With DFT-r2SCAN, we obtain for the (130) surface of PrIrIn2 [Cmcm] a γ_surf of 0.98 J/m2.
With DFT-r2SCAN, we obtain for the (332) surface of Fe8Co [I4/mmm] a γ_surf of 2.68 J/m2.